1. ordered NaSi0.75Ge0.25 [Pmm2, orthorhombic], (010) plane strained biaxially by +1%: TPSS density of states N(E) averaged over approximately EF ± 0.2 eV 0.266 states/eV per atom
2. PdGeSe4 [P2/m]: r2SCAN-L density of states N(E) averaged over approximately EF ± 0.2 eV 0.148 states/eV per atom
3. NbMnFe [Imma], +1% uniaxial strain along [100]: SOGGA density of states N(E) averaged over approximately EF ± 0.2 eV 1.312 states/eV per atom
4. TaTiCo3Cu [R3m, rhombohedral], uniaxial strain ∥ [0001]: +1.6%: PBEsol density of states N(E) averaged over approximately EF ± 0.2 eV 1.319 states/eV per atom, strain-induced change in total energy 3.313 meV per atom, uniaxial tensile stress (negative in compression) 5.024 GPa
5. GeSn6C [R3m, rhombohedral], at 2 GPa: MS0 density of states N(E) averaged over approximately EF ± 0.2 eV 0.292 states/eV per atom
6. Sc4BiSe3 [Pmmm, orthorhombic], +2.4% axial strain along [010] at fixed cross-section: PBEsol+SOC density of states N(E) averaged over approximately EF ± 0.2 eV 0.604 states/eV per atom
7. GaPdMn2N [P4/mmm]: PBEsol (remark: not the ground state) density of states N(E) averaged over approximately EF ± 0.2 eV 0.597 states/eV per atom, spin polarization ratio near the Fermi energy -35.72 %, highest spin moment of any atom 2.121 Bohr magnetons, MCA energy (positive for easy-axis anisotropy) 0.077 meV per atom, uniaxial magnetocrystalline anisotropy constant Ku (positive for easy axis) 1.029 MJ/m³, orbital magnetic moment μL of the most magnetic species 0.034 Bohr magnetons
8. Nb2AgCo3 [R-3m, rhombohedral]: r2SCAN (remark: doubtful: the average over energy may be far from the value at the Fermi level itself, and can even change the other way) density of states N(E) averaged over approximately EF ± 0.2 eV 1.414 states/eV per atom
9. corundum-type V2O3 [R-3c], -1% biaxial strain in the (11-20) plane: PBEsol+SOC density of states N(E) averaged over approximately EF ± 0.2 eV 0.720 states/eV per atom, highest spin moment of any atom 1.160 Bohr magnetons, maximum on-site orbital magnetic moment (absolute value) 0.020 Bohr magnetons [measured: unstrained V2O3 (R-3c): ordered moment 1.2 μB (for V)]
10. Hf5Ru3 [P4/mmm, tetragonal], in the Ti5Ru3 lattice: PBEsol density of states N(E) averaged over approximately EF ± 0.2 eV 0.539 states/eV per atom, shear modulus (VRH average) 141.1 GPa, aggregate Young's modulus Y (VRH) 372.6 GPa, C11 558.9 GPa, C12 249.8 GPa, C13 257.8 GPa
11. CdGeTe [P3m1, trigonal]: r2SCAN+rVV10 density of states N(E) averaged over approximately EF ± 0.2 eV 0.352 states/eV per atom, average electron speed at the Fermi level 7.382 10⁵ m/s
12. zirconium dialuminide [P6222, hexagonal], in the ZrSi2 lattice: MS-B86bl density of states N(E) averaged over approximately EF ± 0.2 eV 1.205 states/eV per atom